Relaxed structures from a DFT study of these cases:
- an O vacancy with added N near the interface of amorphous Al2O3 on monolayer WSe2
- an O vacancy near the interface of amorphous Al2O3 on monolayer WSe2

They can include metastable forms and reference structures, such as a clean host or a free molecule. Learned potentials proposed many of the starting structures, and made any amorphous part.

A periodic cell (Al64H8NO99Se32W16, charge +3), relaxed in r2SCAN+rVV10:
220
Lattice="13.1978 0 0 0 11.4296 0 0 0 19.3007" pbc="T T T"
Se 3.786 0.91 1.621
Se 7.087 0.922 1.644
Se 2.124 3.754 1.646
Se 0.464 6.605 1.619
Se 3.782 6.596 1.6
Se 7.087 6.608 1.625
Se 2.126 9.476 1.623
Se 5.423 9.488 1.592
Se 8.734 9.48 1.624
Se 12.03 9.489 1.616
Se 0.486 0.894 1.661
Se 10.38 0.924 1.655
Se 5.428 3.753 1.655
Se 8.727 3.76 1.667
Se 12.016 3.778 1.696
Se 10.361 6.631 1.673
W 0.486 2.805 3.333
W 3.769 2.794 3.317
W 7.078 2.817 3.337
W 10.373 2.821 3.347
W 2.127 5.681 3.291
W 5.436 5.675 3.303
W 8.717 5.655 3.332
W 12.02 5.686 3.329
W 0.462 8.498 3.285
W 3.794 8.498 3.26
W 7.053 8.53 3.271
W 10.403 8.553 3.308
W 2.154 11.397 3.3
W 5.429 11.379 3.293
W 8.726 11.376 3.309
W 12.027 11.371 3.316
Se 2.15 9.45 4.915
Se 5.416 9.467 4.946
Se 8.708 9.455 4.939
Se 0.495 0.894 4.966
Se 3.791 0.895 4.986
Se 7.079 0.895 4.98
Se 10.367 0.894 4.975
Se 2.135 3.776 4.987
Se 5.413 3.774 4.984
Se 8.717 3.765 5.018
Se 12.038 3.781 5.01
Se 0.484 6.616 4.976
Se 3.777 6.62 4.96
Se 7.066 6.643 4.972
Se 10.374 6.644 4.984
Se 12.046 9.475 4.983
H 1.747 11.17 7.309
H 1.459 8.524 7.451
H 9.621 6.359 7.643
O 7.219 8.898 7.621
O 12.315 0.541 7.666
H 7.537 7.981 7.743
O 9.828 10.053 7.713
O 1.447 2.065 7.838
O 9.538 5.446 7.931
O 1.42 7.669 7.917
O 1.465 10.43 7.863
Al 10.588 0.254 8.031
N 8.917 0.931 8.008
O 4.346 7.519 8.037
O 6.965 6.097 8.085
O 12.128 5.993 8.245
O 4.39 1.835 8.341
O 7.139 3.341 8.255
O 11.782 3.278 8.257
Al 8.071 10.565 8.276
O 6.323 10.933 8.329
Al 13.005 2.102 8.421
O 4.484 4.696 8.427
O 12.232 8.93 8.351
Al 5.55 9.116 8.457
Al 5.443 3.25 8.665
Al 12.977 7.364 8.702
O 4.054 10.127 8.667
Al 13.01 10.553 8.661
Al 11.012 4.75 8.817
Al 8.011 4.919 8.786
Al 5.46 6.365 8.845
Al 2.852 7.299 8.937
Al 4.907 0.235 9.032
Al 2.674 1.949 9.021
Al 8.381 2.305 9.022
Al 10.649 9.326 9.078
O 9.416 3.659 9.491
Al 2.451 10.147 9.53
O 11.37 10.961 9.646
O 2.322 5.787 9.704
O 6.004 8.039 9.798
O 9.826 8.071 9.867
O 2.764 0.437 9.98
O 8.46 10.363 10.047
Al 3.65 4.584 10.059
O 0.731 10.055 10.104
O 13.175 1.667 10.183
O 2.515 3.156 10.331
O 2.831 8.461 10.283
O 7.739 1.633 10.489
O 5.328 3.356 10.469
O 0.11 7.334 10.467
O 7.658 4.967 10.608
O 10.731 5.458 10.626
O 4.933 5.899 10.569
O 5.131 0.602 10.713
Al 1.049 5.889 10.992
Al 11.965 0.684 11.143
Al 8.587 8.885 11.126
O 0.126 4.39 11.245
Al 9.293 4.411 11.213
Al 10.76 7.2 11.285
Al 8.582 0.206 11.374
Al 13.19 9.162 11.435
Al 6.194 1.786 11.47
Al 0.985 2.7 11.484
Al 6.048 4.742 11.525
Al 5.765 7.713 11.485
O 10.241 0.907 11.619
Al 3.559 0.555 11.666
O 11.469 8.821 11.695
O 9.148 7.405 11.995
Al 2.811 8.021 12.031
O 6.951 8.914 12.028
O 10.484 3.434 12.13
Al 11.785 4.677 12.159
O 2.166 6.27 12.331
O 12.631 10.796 12.271
O 3.588 10.36 12.362
O 7.116 0.448 12.49
O 1.851 1.07 12.47
O 9.115 10.061 12.463
O 12.555 1.813 12.615
O 6.638 3.26 12.574
O 6.495 6.335 12.578
O 1.283 8.763 12.597
O 11.727 6.43 12.664
O 4.433 7.742 12.666
O 4.319 1.889 12.767
O 1.855 3.496 13.022
O 4.562 4.75 12.98
O 8.794 5.059 13.092
Al 10.859 9.985 13.071
Al 10.615 1.892 13.208
Al 8.146 6.7 13.158
Al 0.333 0.502 13.463
Al 7.394 9.607 13.625
Al 2.731 5.085 13.667
O 8.774 2.189 13.786
Al 7.948 3.729 13.809
O 12.258 4.249 13.817
Al 5.105 6.425 13.801
Al 2.783 1.943 13.862
Al 5.222 3.177 13.857
O 10.825 0.081 14.045
Al 3.971 10.313 14.039
Al 7.538 0.98 14.089
Al 0.553 3.575 14.339
Al 11.867 7.062 14.291
Al 1.214 8.996 14.317
O 7.945 7.992 14.356
O 11.031 8.682 14.377
O 5.617 9.926 14.588
O 0.528 10.574 14.719
O 3.36 0.426 14.816
O 0.986 1.881 14.82
O 6.6 4.312 14.807
O 3.634 6.179 14.795
O 7.966 10.868 14.771
O 6.178 1.805 14.879
O 3.694 3.21 14.917
O 2.912 9.077 14.856
O 11.027 2.317 14.975
O 1.45 4.965 14.974
O 0.262 7.653 14.976
Al 11.272 4.064 15.326
O 11.184 5.947 15.498
O 5.918 6.91 15.464
Al 10.681 0.644 15.739
O 9.543 4.18 16.026
Al 7.634 7.626 16.105
Al 10.623 8.943 16.12
O 12.878 3.629 16.235
Al 4.439 6.429 16.327
Al 5.81 10.15 16.36
O 9.034 1.208 16.457
Al 6.677 4.719 16.512
O 9.973 10.472 16.526
Al 0.245 10.594 16.548
Al 8.283 10.919 16.525
Al 3.266 0.515 16.582
O 12.288 0.546 16.565
Al 0.33 1.869 16.619
O 9.477 7.704 16.554
Al 6.128 1.773 16.653
Al 3.68 3.494 16.679
Al 0.96 4.868 16.665
Al 9.744 5.934 16.712
Al 3.08 8.965 16.657
Al 0.238 7.828 16.787
O 7.226 9.218 16.812
O 7.846 5.965 16.902
O 12.203 9.093 16.913
O 4.906 4.795 16.974
O 1.397 9.196 17.038
O 4.121 10.39 16.962
O 6.64 0.161 17.054
O 1.563 0.538 17.067
O 4.376 1.876 17.123
Al 9.015 2.829 17.062
O 7.194 3.114 17.23
O 2.104 3.711 17.343
O 3.777 7.59 17.36
O 0.426 6.284 17.496
O 10.605 5.548 18.23
H 11.539 5.8 18.177
O 12.873 2.255 18.413
H 11.876 2.425 18.371
O 10.213 2.898 18.362
H 10.429 3.86 18.467
H 0.077 3.064 18.759

A periodic cell (Al64H8NO99Se32W16, net moment 1 μB), relaxed in r2SCAN+rVV10:
220
Lattice="13.1978 0 0 0 11.4296 0 0 0 19.3007" pbc="T T T"
Se 0.599 0.77 1.618
Se 3.889 0.782 1.58
Se 7.201 0.793 1.593
Se 10.494 0.798 1.629
Se 2.23 3.629 1.592
Se 5.545 3.626 1.596
Se 8.838 3.649 1.635
Se 0.57 6.487 1.599
Se 3.888 6.47 1.558
Se 7.201 6.48 1.579
Se 10.485 6.515 1.641
Se 2.23 9.347 1.568
Se 5.54 9.357 1.555
Se 8.848 9.361 1.583
Se 12.132 9.364 1.598
Se 12.117 3.672 1.669
W 2.242 5.537 3.248
W 5.538 5.54 3.247
W 3.892 8.38 3.213
W 7.182 8.397 3.228
W 5.54 11.256 3.243
W 0.598 2.689 3.284
W 3.885 2.683 3.26
W 7.19 2.686 3.282
W 10.478 2.697 3.309
W 8.833 5.553 3.29
W 12.136 5.564 3.307
W 0.587 8.395 3.251
W 10.486 8.418 3.277
W 2.256 11.248 3.252
W 8.831 11.255 3.269
W 12.152 11.255 3.281
Se 0.62 0.777 4.921
Se 3.899 0.775 4.923
Se 7.179 0.772 4.933
Se 10.481 0.769 4.944
Se 2.25 3.646 4.939
Se 5.527 3.644 4.931
Se 0.608 6.495 4.933
Se 3.89 6.491 4.903
Se 7.167 6.513 4.922
Se 2.265 9.324 4.891
Se 5.52 9.339 4.885
Se 8.806 9.337 4.909
Se 12.151 9.352 4.938
Se 8.822 3.647 4.969
Se 12.148 3.647 4.969
Se 10.481 6.524 4.956
H 1.736 11.181 7.148
H 1.473 8.198 7.163
H 9.575 6.3 7.449
O 12.387 0.602 7.644
O 9.744 10.195 7.711
H 7.458 8.399 7.755
O 7.009 9.265 7.758
O 1.499 10.525 7.816
Al 10.658 0.346 7.88
O 1.42 2.219 7.888
O 9.479 5.482 7.943
O 1.371 7.677 7.972
N 9.075 1.127 8.136
O 6.893 6.176 8.142
O 4.249 7.52 8.093
O 6.533 0.294 8.234
O 11.715 3.309 8.336
O 7.091 3.433 8.319
O 12.054 6.058 8.322
O 12.182 8.998 8.336
Al 8.027 10.847 8.309
O 4.3 1.949 8.389
Al 12.983 2.194 8.429
O 4.417 4.749 8.515
Al 5.349 8.958 8.47
O 4.193 10.282 8.605
Al 13.023 10.599 8.606
Al 5.394 3.307 8.694
Al 12.912 7.426 8.71
Al 10.953 4.791 8.83
Al 7.964 5.012 8.817
Al 5.38 6.33 8.889
Al 5.021 0.399 8.975
Al 2.763 7.348 9.022
Al 10.6 9.446 9.038
Al 2.623 2.025 9.06
Al 8.309 2.412 9.11
Al 2.462 10.277 9.381
O 9.349 3.765 9.547
O 11.372 11.041 9.605
O 2.304 5.861 9.819
O 5.928 8.041 9.83
O 9.792 8.209 9.881
O 2.723 0.491 10.003
O 0.745 10.107 10.042
O 8.383 10.482 10.07
O 13.167 1.737 10.2
Al 3.603 4.63 10.165
O 2.893 8.662 10.225
O 2.479 3.202 10.408
O 5.301 3.385 10.52
O 0.127 7.438 10.47
O 7.737 1.744 10.604
O 4.913 5.925 10.642
O 5.108 0.626 10.717
O 7.606 5.049 10.662
O 10.673 5.533 10.658
Al 11.951 0.728 11.108
Al 1.022 5.99 11.103
Al 8.545 8.967 11.105
Al 9.249 4.479 11.25
O 0.078 4.466 11.254
Al 10.716 7.271 11.284
Al 8.563 0.286 11.411
Al 13.191 9.217 11.382
Al 6.149 1.821 11.523
Al 0.909 2.796 11.488
Al 5.758 7.682 11.505
O 10.242 0.943 11.632
Al 6.024 4.758 11.58
Al 3.53 0.603 11.655
O 11.47 8.87 11.708
O 9.098 7.465 11.981
Al 2.991 8.642 12.011
O 6.917 8.939 12.02
O 10.453 3.492 12.153
Al 11.745 4.737 12.167
O 12.634 10.849 12.231
O 3.607 10.351 12.395
O 7.075 0.447 12.535
O 1.88 1.013 12.531
O 2.056 6.232 12.458
O 9.088 10.103 12.47
O 12.569 1.864 12.62
O 6.617 3.295 12.633
O 6.455 6.367 12.637
O 1.312 8.871 12.557
O 11.697 6.49 12.657
O 4.4 7.801 12.65
O 4.321 1.891 12.787
O 1.814 3.472 13.048
O 4.533 4.775 13.021
O 8.76 5.118 13.123
Al 10.845 10.018 13.063
Al 10.606 1.936 13.205
Al 8.115 6.757 13.162
Al 0.322 0.518 13.457
Al 7.393 9.664 13.6
Al 2.658 5.127 13.695
O 8.75 2.214 13.77
O 12.241 4.302 13.822
Al 5.026 6.476 13.81
Al 2.754 1.97 13.88
Al 5.213 3.216 13.904
Al 7.962 3.775 13.881
O 10.826 0.1 14.038
Al 7.526 1.012 14.122
Al 3.969 10.386 14.122
Al 11.834 7.088 14.287
Al 1.197 8.993 14.294
Al 0.508 3.572 14.357
O 7.915 8.047 14.354
O 10.999 8.709 14.372
O 5.601 9.973 14.616
O 0.508 10.571 14.702
O 0.962 1.883 14.842
O 3.589 6.205 14.832
O 2.899 9.115 14.845
O 7.953 10.888 14.782
O 3.352 0.469 14.855
O 6.162 1.822 14.918
O 3.682 3.212 14.944
O 6.574 4.327 14.853
O 11.011 2.339 14.965
O 1.431 4.933 15.021
O 0.238 7.662 14.95
Al 11.238 4.078 15.317
O 11.129 5.966 15.472
O 5.871 6.97 15.459
Al 10.667 0.674 15.724
O 9.444 4.195 15.926
Al 7.594 7.656 16.095
Al 10.593 8.965 16.116
O 12.83 3.634 16.24
Al 4.42 6.45 16.346
O 8.989 1.225 16.407
Al 5.794 10.167 16.395
O 12.271 0.549 16.538
O 9.442 7.725 16.53
O 9.957 10.498 16.53
Al 0.222 10.6 16.533
Al 8.266 10.935 16.536
Al 3.244 0.541 16.628
Al 0.312 1.879 16.64
Al 6.653 4.721 16.557
Al 6.112 1.787 16.693
Al 3.651 3.504 16.703
Al 0.917 4.844 16.698
Al 9.69 5.95 16.669
Al 3.056 8.983 16.662
Al 0.214 7.832 16.773
O 7.211 9.239 16.822
O 7.801 5.997 16.883
O 12.18 9.096 16.887
Al 9.002 2.842 17.021
O 4.878 4.814 16.99
O 1.371 9.198 17.006
O 4.097 10.408 16.962
O 6.624 0.173 17.076
O 1.54 0.526 17.065
O 4.361 1.893 17.152
O 7.184 3.125 17.255
O 2.061 3.664 17.343
O 3.764 7.622 17.364
O 0.404 6.292 17.469
O 10.538 5.488 18.143
O 10.274 2.874 18.225
H 11.446 5.813 18.202
O 12.853 2.192 18.394
H 11.856 2.389 18.36
H 10.465 3.834 18.393
H 0.068 2.9 18.907

A periodic cell (Al64H8NO99Se32W16, net moment 1 μB), relaxed in r2SCAN+rVV10:
220
Lattice="13.1978 0 0 0 11.4296 0 0 0 19.3007" pbc="T T T"
Se 0.542 0.802 1.617
Se 3.821 0.814 1.587
Se 7.124 0.828 1.593
Se 10.429 0.832 1.637
Se 2.164 3.664 1.599
Se 5.477 3.662 1.603
Se 8.77 3.687 1.63
Se 0.508 6.523 1.602
Se 3.819 6.508 1.568
Se 7.128 6.515 1.582
Se 10.418 6.549 1.638
Se 2.168 9.381 1.58
Se 5.468 9.39 1.564
Se 8.776 9.391 1.575
Se 12.073 9.39 1.588
Se 12.054 3.709 1.662
W 3.825 8.415 3.23
W 7.114 8.432 3.231
W 0.525 2.721 3.285
W 3.819 2.715 3.266
W 7.126 2.72 3.286
W 10.414 2.753 3.304
W 2.174 5.573 3.256
W 5.468 5.577 3.254
W 8.764 5.59 3.29
W 12.071 5.6 3.305
W 0.523 8.428 3.257
W 10.422 8.455 3.27
W 2.188 11.283 3.263
W 5.47 11.29 3.25
W 8.747 11.279 3.261
W 12.105 11.275 3.271
Se 0.549 0.81 4.927
Se 3.83 0.808 4.932
Se 7.109 0.807 4.939
Se 10.421 0.795 4.896
Se 2.179 3.678 4.943
Se 5.462 3.678 4.936
Se 0.54 6.531 4.942
Se 3.82 6.524 4.916
Se 7.1 6.549 4.926
Se 2.195 9.363 4.906
Se 5.459 9.374 4.899
Se 8.742 9.367 4.902
Se 12.084 9.38 4.939
Se 8.755 3.689 4.97
Se 12.083 3.689 4.971
Se 10.414 6.562 4.955
H 1.45 8.392 7.23
H 1.552 0.002 7.316
Al 10.464 0.371 7.4
H 9.58 6.316 7.531
O 12.185 0.608 7.697
H 7.518 8.037 7.737
O 7.197 8.956 7.66
O 9.783 10.171 7.699
O 1.356 10.638 7.839
N 8.834 0.994 7.942
O 1.374 2.096 7.891
O 9.508 5.464 7.97
O 4.308 7.565 8.048
O 1.384 7.784 7.982
O 6.941 6.133 8.154
O 7.106 3.363 8.301
O 11.743 3.351 8.296
O 12.1 6.091 8.289
O 12.158 9.03 8.338
Al 8.018 10.592 8.286
O 4.346 1.896 8.378
Al 12.921 2.154 8.449
Al 5.494 9.167 8.43
O 6.292 10.978 8.395
O 4.443 4.745 8.485
O 3.998 10.216 8.543
Al 5.405 3.3 8.697
Al 12.914 7.483 8.711
Al 12.922 10.636 8.698
Al 11.016 4.83 8.822
Al 7.988 4.945 8.822
Al 5.418 6.407 8.851
Al 4.854 0.286 9.033
Al 2.626 2.018 9.039
Al 2.823 7.406 8.97
Al 8.352 2.338 9.067
Al 10.61 9.533 9.12
Al 2.378 10.257 9.369
O 9.372 3.682 9.534
O 2.309 5.906 9.752
O 5.931 8.111 9.799
O 11.462 10.948 9.819
O 9.879 8.194 9.9
O 2.759 0.485 9.988
O 8.5 10.408 10.044
Al 3.596 4.679 10.106
O 0.736 10.093 10.085
O 13.153 1.724 10.216
O 2.869 8.647 10.243
O 2.484 3.226 10.353
O 7.725 1.628 10.514
O 5.331 3.358 10.505
O 0.078 7.426 10.484
O 10.707 5.497 10.639
O 4.951 5.934 10.6
O 5.108 0.587 10.738
O 7.642 4.995 10.653
Al 1.036 5.994 11.057
Al 8.608 8.909 11.119
Al 11.954 0.689 11.156
Al 9.287 4.44 11.233
O 0.098 4.459 11.243
Al 10.777 7.245 11.287
Al 8.596 0.233 11.398
Al 13.187 9.213 11.426
Al 6.177 1.787 11.491
Al 0.916 2.792 11.476
Al 5.777 7.689 11.467
Al 6.037 4.74 11.553
Al 3.532 0.576 11.674
O 10.236 0.937 11.67
O 11.495 8.826 11.809
O 9.138 7.407 11.972
Al 2.997 8.616 12.007
O 6.965 8.909 12.014
O 10.476 3.469 12.161
Al 11.771 4.708 12.177
O 12.648 10.825 12.307
O 2.093 6.197 12.406
O 3.611 10.328 12.407
O 7.114 0.43 12.516
O 1.892 0.989 12.535
O 9.115 10.066 12.481
O 12.582 1.843 12.644
O 6.638 3.256 12.606
O 6.477 6.351 12.604
O 4.427 7.79 12.631
O 1.323 8.838 12.58
O 11.705 6.445 12.679
O 4.324 1.872 12.787
O 1.828 3.449 13.035
O 4.561 4.753 12.992
O 8.776 5.084 13.121
Al 8.135 6.722 13.15
Al 10.872 9.993 13.11
Al 10.614 1.916 13.232
Al 0.344 0.503 13.486
Al 7.442 9.628 13.596
Al 2.679 5.107 13.666
O 8.766 2.197 13.792
Al 7.96 3.745 13.849
O 12.259 4.271 13.831
Al 5.051 6.461 13.778
Al 2.772 1.948 13.881
Al 5.226 3.189 13.88
O 10.823 0.08 14.073
Al 7.545 0.984 14.112
Al 3.985 10.358 14.128
Al 11.846 7.073 14.3
Al 1.214 8.979 14.311
Al 0.531 3.55 14.354
O 7.953 8.011 14.351
O 11.01 8.688 14.422
O 5.62 9.949 14.615
O 0.538 10.557 14.738
O 6.586 4.296 14.833
O 3.612 6.188 14.799
O 7.975 10.864 14.782
O 3.369 0.446 14.859
O 6.176 1.791 14.902
O 0.99 1.866 14.852
O 3.702 3.196 14.931
O 2.917 9.092 14.859
O 11.029 2.32 14.992
O 1.457 4.917 15.005
O 0.253 7.649 14.968
Al 11.262 4.062 15.331
O 5.897 6.942 15.435
O 11.158 5.949 15.493
Al 10.687 0.656 15.754
O 9.484 4.181 15.963
Al 7.617 7.63 16.092
O 12.86 3.62 16.245
Al 10.614 8.943 16.16
Al 4.441 6.429 16.315
O 9.01 1.203 16.43
Al 5.813 10.144 16.39
Al 6.67 4.699 16.535
Al 8.284 10.915 16.539
Al 3.266 0.521 16.631
O 12.295 0.535 16.567
O 9.459 7.702 16.562
O 9.973 10.477 16.565
Al 0.247 10.585 16.562
Al 6.132 1.765 16.677
Al 0.338 1.869 16.653
Al 3.675 3.485 16.689
Al 0.949 4.832 16.686
Al 9.714 5.928 16.688
Al 3.079 8.961 16.671
Al 0.238 7.815 16.788
O 7.227 9.213 16.818
O 7.817 5.971 16.879
O 12.204 9.078 16.926
Al 9.02 2.824 17.031
O 4.896 4.796 16.971
O 1.397 9.18 17.032
O 4.119 10.388 16.97
O 6.641 0.152 17.072
O 1.565 0.517 17.087
O 4.383 1.876 17.144
O 7.198 3.106 17.242
O 2.086 3.646 17.334
O 3.793 7.592 17.351
O 0.442 6.272 17.477
O 10.565 5.479 18.171
H 11.478 5.793 18.21
O 10.274 2.861 18.26
O 12.868 2.208 18.406
H 11.868 2.392 18.367
H 10.468 3.823 18.414
H 0.076 2.942 18.887

A periodic cell (Al64H8NO99Se32W16, net moment 1 μB), relaxed in r2SCAN+rVV10:
220
Lattice="13.1978 0 0 0 11.4296 0 0 0 19.3007" pbc="T T T"
Se 0.564 0.848 1.627
Se 3.851 0.861 1.594
Se 7.159 0.873 1.603
Se 10.457 0.874 1.63
Se 2.192 3.707 1.606
Se 5.506 3.706 1.61
Se 8.799 3.727 1.642
Se 0.536 6.566 1.605
Se 3.849 6.551 1.574
Se 7.159 6.561 1.592
Se 10.446 6.592 1.645
Se 2.196 9.425 1.582
Se 5.502 9.434 1.568
Se 8.81 9.441 1.59
Se 12.096 9.44 1.604
Se 12.082 3.744 1.672
W 3.858 8.462 3.23
W 7.148 8.479 3.24
W 0.557 2.765 3.295
W 3.848 2.762 3.274
W 7.155 2.763 3.295
W 10.439 2.77 3.313
W 2.202 5.617 3.26
W 5.497 5.619 3.262
W 8.794 5.635 3.297
W 12.102 5.64 3.309
W 0.548 8.472 3.261
W 10.448 8.494 3.282
W 2.216 11.327 3.264
W 5.5 11.331 3.254
W 8.793 11.34 3.275
W 12.118 11.334 3.286
Se 7.142 0.849 4.945
Se 10.446 0.844 4.946
Se 0.577 0.852 4.937
Se 3.859 0.851 4.935
Se 5.49 3.723 4.945
Se 0.566 6.574 4.943
Se 3.849 6.571 4.918
Se 7.131 6.594 4.933
Se 2.225 9.404 4.902
Se 5.49 9.419 4.905
Se 8.775 9.422 4.914
Se 12.112 9.43 4.945
Se 2.208 3.724 4.951
Se 8.788 3.726 4.974
Se 12.108 3.726 4.976
Se 10.445 6.601 4.962
H 1.752 11.086 7.232
H 1.451 8.421 7.348
H 9.611 6.263 7.487
O 12.327 0.552 7.681
H 7.556 8.021 7.739
O 7.225 8.935 7.665
O 9.819 10.083 7.728
O 1.429 2.131 7.887
O 9.525 5.424 7.946
O 1.398 7.656 7.944
O 1.463 10.439 7.888
Al 10.583 0.293 7.955
N 8.908 0.949 8.04
O 6.957 6.117 8.138
O 4.33 7.54 8.063
O 11.73 3.247 8.331
O 7.121 3.354 8.292
O 12.123 5.987 8.326
Al 8.068 10.598 8.28
O 4.373 1.861 8.376
Al 12.987 2.12 8.437
O 12.216 8.946 8.381
O 6.316 10.961 8.367
O 4.467 4.724 8.461
Al 5.55 9.145 8.461
Al 5.424 3.276 8.669
Al 12.953 7.378 8.713
O 4.05 10.15 8.694
Al 13.003 10.569 8.659
Al 10.996 4.741 8.828
Al 7.999 4.93 8.806
Al 5.446 6.39 8.859
Al 2.837 7.312 8.945
Al 4.896 0.259 9.049
Al 2.656 1.972 9.043
Al 8.367 2.317 9.044
Al 10.635 9.371 9.088
O 9.378 3.68 9.53
Al 2.435 10.169 9.521
O 2.315 5.805 9.736
O 11.366 10.987 9.658
O 5.981 8.069 9.816
O 9.817 8.114 9.89
O 2.75 0.456 10.001
Al 3.643 4.601 10.086
O 0.72 10.079 10.116
O 8.438 10.385 10.068
O 13.172 1.681 10.213
O 2.812 8.477 10.294
O 2.51 3.173 10.37
O 7.726 1.662 10.524
O 5.314 3.381 10.489
O 0.105 7.366 10.487
O 7.638 4.992 10.642
O 4.924 5.928 10.598
O 5.116 0.63 10.735
O 10.699 5.474 10.656
Al 1.023 5.906 10.998
Al 11.942 0.693 11.136
Al 8.56 8.903 11.124
Al 9.268 4.422 11.234
O 0.105 4.409 11.26
Al 10.736 7.221 11.29
Al 8.565 0.226 11.383
Al 13.174 9.18 11.435
Al 6.186 1.809 11.487
Al 0.962 2.715 11.492
Al 6.039 4.759 11.541
Al 5.736 7.719 11.491
O 10.226 0.909 11.641
Al 3.541 0.578 11.678
O 11.455 8.837 11.721
O 9.121 7.422 12.002
Al 2.783 8.029 12.033
O 6.926 8.918 12.04
O 10.458 3.452 12.156
Al 11.755 4.696 12.165
O 2.135 6.286 12.349
O 12.615 10.813 12.28
O 3.578 10.388 12.381
O 7.095 0.448 12.511
O 1.832 1.082 12.491
O 9.085 10.064 12.485
O 12.531 1.827 12.634
O 6.617 3.279 12.603
O 6.467 6.351 12.603
O 1.268 8.787 12.606
O 11.71 6.453 12.668
O 4.403 7.758 12.676
O 4.293 1.909 12.79
O 1.829 3.509 13.037
O 4.532 4.767 12.995
O 8.766 5.084 13.121
Al 10.837 10.002 13.078
Al 10.598 1.906 13.219
Al 8.119 6.722 13.165
Al 0.308 0.518 13.471
Al 7.392 9.63 13.617
Al 2.701 5.096 13.68
O 8.746 2.202 13.785
O 12.238 4.273 13.818
Al 5.073 6.443 13.811
Al 2.756 1.959 13.88
Al 5.202 3.195 13.872
Al 7.943 3.752 13.856
O 10.8 0.084 14.059
Al 7.522 0.993 14.105
Al 3.95 10.334 14.056
Al 11.84 7.08 14.292
Al 1.192 9.015 14.326
Al 0.521 3.588 14.353
O 7.92 8.011 14.363
O 11.002 8.697 14.387
O 5.59 9.943 14.605
O 0.509 10.59 14.725
O 3.341 0.445 14.837
O 0.971 1.898 14.833
O 6.563 4.327 14.826
O 3.604 6.195 14.805
O 7.942 10.876 14.783
O 6.159 1.816 14.895
O 3.675 3.227 14.93
O 2.889 9.096 14.867
O 11.007 2.326 14.982
O 1.426 4.978 14.983
O 0.235 7.671 14.976
Al 11.238 4.067 15.315
O 11.139 5.956 15.477
O 5.881 6.941 15.466
Al 10.66 0.667 15.742
O 9.462 4.192 15.951
Al 7.604 7.644 16.107
Al 10.595 8.96 16.13
O 12.848 3.646 16.225
Al 4.413 6.444 16.335
O 8.988 1.216 16.429
Al 5.784 10.16 16.375
Al 6.65 4.723 16.533
O 9.449 7.716 16.548
O 9.948 10.489 16.542
Al 8.258 10.929 16.538
Al 3.244 0.53 16.604
O 12.27 0.559 16.557
Al 0.312 1.892 16.638
Al 0.223 10.614 16.557
Al 6.109 1.782 16.671
Al 3.656 3.502 16.692
Al 0.927 4.87 16.674
Al 9.703 5.941 16.681
Al 3.054 8.984 16.672
Al 0.213 7.845 16.792
O 7.202 9.23 16.818
O 7.81 5.983 16.887
O 12.178 9.108 16.908
Al 8.998 2.839 17.028
O 4.877 4.811 16.979
O 1.37 9.212 17.032
O 4.097 10.404 16.972
O 6.613 0.168 17.061
O 1.541 0.544 17.068
O 4.357 1.889 17.129
O 7.176 3.124 17.232
O 2.067 3.691 17.32
O 3.748 7.606 17.358
O 0.408 6.298 17.477
O 10.553 5.496 18.163
H 11.466 5.809 18.205
O 10.253 2.879 18.253
O 12.847 2.231 18.392
H 11.846 2.412 18.359
H 10.448 3.84 18.411
H 0.053 2.959 18.884
